Formula & Symmetry & System & Theory & Remark & Result \\
\hline
CuAsO4 & C2/c & - & PBEsol & - & formation enthalpy -0.88 eV per atom \\
PbMo6S8 & R-3 & (11-20) surface & r²SCAN & - & E_vac − EF 5.31 eV \\
La2Mo2O9 & P1 & - & HSE06 & - & theoretical lowest direct bandgap 4.15 eV; theoretical band-gap energy (incl. SOC) 4.14 eV \\
(10-1) AgGe3Te4 surface & Pm & - & RPBE & relaxed again to a c axis 8% longer than its try's & Ead of H using RPBE 0.32 eV \\
ZrTaC2 & R-3m & - & LDA & - & formation enthalpy -0.86 eV per atom \\
(113) AgBiOS surface & P4/nmm & - & r2SCAN+rVV10 & - & surface energy per unit area 0.79 J m-2 \\
Zr48CoSi15 & P1 & - & r²SCAN & - & shear modulus G 55 GPa; elastic modulus 143 GPa \\
Ho2SnI2 & R-3m & - & r2SCAN+rVV10 & - & crystallographic density Dx 6.81 g/cm3; E_compound − E_competing phases -13 meV per atom \\
actinium triiodide & P6_3/mmc & - & HSE06 & - & theoretical lowest direct bandgap 2.95 eV; theoretical band-gap energy (incl. SOC) 2.89 eV \\
Ga4Se3S & P-6m2 & scheme: MBD-FI, parts: layers & HSE06+MBD-FI (on r2SCAN+D3's structures) & - & HSE06+MBD-FI exfoliation energy 12.4 meV/Å² \\
Al8C3N4 & R-3m & - & r²SCAN & - & theoretical band-gap energy 0.00 eV \\
B3 beryllium sulphide & - & substitutional lead impurity at the beryllium site & the study of a defect (r2SCAN, against HSE06's band edges) & - & energy of formation of the defect with the Fermi energy at the gap centre, in the growth limit that favours it 3.77 eV \\
Zr4Zn2O & Fd-3m & - & r²SCAN & - & formation enthalpy -1.05 eV per atom \\
GeSi23O48 & Cmmm & no spin & r²SCAN & - & atomic volume 7.9 Å³/atom \\
Si3As4 & P-43m & - & G₀W₀@r2SCAN (with r2SCAN's spin-orbit coupling added) & - & theoretical Eg^dir (G0W0+SOC) 1.14 eV; theoretical direct QP gap minus fundamental QP gap (G_0W_0, SOC included) 0.02 eV \\
K2BaO2 & P-3m1 & - & r²SCAN & - & formation enthalpy -1.77 eV per atom \\